First-principles data

formula & system & theory & distance of the struck atom from its site (at 2.92 fs) [Å] & distance of the struck atom from its site (at 3.66 fs) [Å] & distance of the struck atom from its site (at 5.15 fs) [Å] & distance of the struck atom from its site (at 8.31 fs) [Å] & distance of the struck atom from its site (at 11.83 fs) [Å] & distance of the struck atom from its site (at 17.13 fs) [Å] \\
\hline
Si$_2$N$_2$O & PKA on the N sublattice, sinoite structure, axes c < b < a, bonded to 3 Si, 200-atom cell at 0 K, kicked along [-0.36 -1 0.1], 69° from pointing at a bonded neighbour, on a line that passes 0.2 Å from the O atom 4.1 Å ahead, one trajectory after a recoil of 17.2 eV & r²SCAN molecular dynamics & 0.44 & 0.55 & 0.76 & 1.17 & 1.56 & 2.03 \\